| crystal | symmetry | functional | result |
|---|---|---|---|
| tetragonal LiPdInF6 | P4_2nm, #102 | r2SCAN meta-GGA | Li–F nearest-neighbor distance 2.05 Å; In–F nearest-neighbor distance 2.08 Å; Pd–F nearest-neighbor distance 2.15 Å |
| orthorhombic SrYAgSeS2 | Cmcm, #63 | r2SCAN meta-GGA | silver 4d occupation number per atom 9.7; occupied Ag 4d band centre relative to the VBM -4.00 eV; yttrium 4d occupation number per atom 1.8; selenium 4p occupation number per atom 5.0; occupied Se 4p band centre relative to the VBM -2.41 eV; sulfur 3p occupation number per atom 5.0 |
| monoclinic Ac2CdMnO6 | C2/m, #12 | HSE06 hybrid DFT | calculated band gap 3.3 eV |
| Ag2AuF3 | C2/m | r2SCAN meta-GGA | N(E_F) 0.23 per eV per atom |
| orthorhombic Sn3SbAs4 | Cmmm, #65 | r2SCAN meta-GGA | Sb–As nearest-neighbor distance 2.88 Å; Sn–As nearest-neighbor distance 2.88 Å |
| ScRh6Si4 | P-6m2 | r2SCAN meta-GGA | bulk modulus B 225 GPa |
| monoclinic Lu(OH)2Cl | P2_1/m, #11 | r2SCAN+rVV10 | lutetium 5d occupation number per atom 1.2; occupied Lu 5d band centre relative to the VBM -3.03 eV; lutetium 4f occupation number per atom 14; occupied Lu 4f band centre relative to the VBM -2.06 eV; oxygen 2p occupation number per atom 5.0; occupied O 2p band centre relative to the VBM -3.07 eV |
| rhombohedral Fe6CoGe | R-3m, #166 | r2SCAN meta-GGA | ε_2 at 0.5 eV excluding the intraband (Drude) term 48; ε_2 at 0.75 eV excluding the intraband (Drude) term 42; ε_2 at 1 eV excluding the intraband (Drude) term 40; ε_2 at 1.25 eV excluding the intraband (Drude) term 34; ε_2 at 1.5 eV excluding the intraband (Drude) term 22; ε_2 at 2 eV excluding the intraband (Drude) term 19 |
| tetragonal ScMn2Al | P4mm, #99 | r2SCAN meta-GGA | spectral width of the hyperbolic regime 0.00 eV; avg. Im ε_inter for λ from 800 to 2500 nm 36 |
| orthorhombic Eu3Ti2O5 | Immm, #71 | r2SCAN+U | volume 14 Å³ per atom |
| orthorhombic Er5Bi3 | Pnma, #62 | r2SCAN+rVV10 | volume 28 Å³ per atom |
| triclinic KNpH2F8 | P-1, #2 | r2SCAN+rVV10 | μ_0M 0.14 T |
| orthorhombic Sr3In9Sn2 | Immm, #71 | r2SCAN meta-GGA | indium 5s occupation number per atom 1.2; indium 5s band centre (filled states only, Fermi level at zero) -5.49 eV; indium 5p occupation number per atom 2.2; indium 5p band centre (filled states only, Fermi level at zero) -2.99 eV; tin 5s occupation number per atom 1.5; tin 5s band centre (filled states only, Fermi level at zero) -6.90 eV |
| rhombohedral Y8AsP3Te4 | R-3m, #166 | r2SCAN+rVV10 | abs. cross section per particle volume (small sphere in water, 400–700 nm) 11 μm²/μm³; abs. cross section per particle volume (small sphere in water, 700–1350 nm) 14 μm²/μm³ |
| hexagonal Zr3Fe3GaGe2 | P-62m, #189 | r2SCAN meta-GGA | maximum ρλ over the transport axes 29.5 ×10⁻¹⁶ Ω m² |
| orthorhombic Au6SnBi | Pmm2, #25 | r2SCAN meta-GGA | average Bader volume of Au 20.3 Å^3; average Bader volume of Sn 19.5 Å^3; average Bader volume of Bi 22.1 Å^3 |
| orthorhombic WCo2Rh | Cmcm, #63 | r2SCAN meta-GGA | Fermi-level DOS including spin-orbit effects 0.52 per eV per atom; atomization energy per atom with SOC 5.56 eV per atom |
| monoclinic Cs3BAs2 | C2/c, #15 | r2SCAN+rVV10 | zz component of the B electric-field-gradient tensor in its principal axis system -2.57 ×10²¹ V/m²; EFG asymmetry parameter η at the B site 0.01; magnitude of e²qQ/h at the B site 2.53 MHz; highest pure quadrupole resonance frequency of boron 1.26 MHz; zz component of the As electric-field-gradient tensor in its principal axis system -3.04 ×10²¹ V/m²; EFG asymmetry parameter η at the As site 0.57 |
| orthorhombic Ni3Si2 | Pnma, #62 | r2SCAN meta-GGA | optical dielectric constant (real part, 633 nm) -5.0; imaginary part of the relative permittivity at 633 nm 15 |
| eta-carbide Ti3NiAl2C | - | r2SCAN meta-GGA | shear modulus G 115 GPa; Young's modulus of elasticity 282 GPa; Poisson ratio (ν) 0.22; mass density 4.80 g cm⁻³; inverse volume compressibility 169 GPa; A^U 0.03 |
| orthorhombic ordered LaGe1.5Si0.5 | Imm2, #44 | r2SCAN meta-GGA | avg. Bader charge (La) 1.48 e; avg. Bader charge (Ge) -0.79 e; avg. Bader charge (Si) -0.59 e |
| KAu(IO3)4 | P1 | HSE06 hybrid DFT | calculated band gap 3.6 eV |
| orthorhombic Y3Pd4Sn4 | Immm, #71 | r2SCAN meta-GGA | yttrium 4d occupation number per atom 2.0; yttrium 4d band centre (filled states only, Fermi level at zero) -2.22 eV; palladium 4d occupation number per atom 9.3; palladium 4d band centre (filled states only, Fermi level at zero) -3.20 eV; tin 5s occupation number per atom 1.3; tin 5s band centre (filled states only, Fermi level at zero) -7.78 eV |
| orthorhombic Ca2Pd4Zn3 | Cmce, #64 | r2SCAN meta-GGA | N(E_F) 0.31 per eV per atom |